Compound	Symmetry	Method	Computed band gap Eg of the nonmetallic spin channel [eV]
tetragonal Sr2ZrIrO6	I4/m	r²SCAN	2.48